| Formula | Symmetry | Case | Functional | Remark | Photoluminescence linewidth at 300 K for recombination of a valence-band hole with the defect in charge state 0 [eV] |
|---|---|---|---|---|---|
| h-BN | P63/mmc | O on N's site | DD-RSH-CAM | a charge may not be stable; this method missed its lab check on levels | 0.96 |